GGA-PBEsol gives MgLuCu2 (Cmcm) a lowest q = 0 optical phonon frequency ν_opt (minus sign if imaginary) of 57.94 1/cm.